Formula; Space group; Case; Method; Remark; Effective mass of electrons [mₑ]
ScTaN2O; Ima2; -; MVS; -; 0.47
In2NbVO8; I-4; -; SCAN; doubtful; 1.70
Ba2SnTe3; P-3m1; -; DFT (LDA); -; 0.24
Pb8SeSTe6; P-1; -; DFT-r2SCAN; doubtful; 0.15
WMoSe2Te2; C2/m; -; vdW-DF2; -; 0.76
Tl2O6BrCl; R3m; -; HSE12; doubtful; 0.93
Th2S2SeH2; R-3m; sheet, 3L; r2SCAN+D3(BJ); -; 0.67
InGa5Se2S4; Cm; sheet, 2L; r2SCAN+D3(BJ); -; 0.21